Task: estimate the r2SCAN result for V12Rh3Ir in Pmmm.
Answer: L* value 85, a* coordinate in CIELAB color space 1, colour coordinate b* 3 and C* (CIELAB color) 4

Q: What does r2SCAN give for Pd3Zn7 in C2/m?
A: The L* value is 82, the a* coordinate in CIELAB color space is 9, the colour coordinate b* is 12 and the C* (CIELAB color) is 15.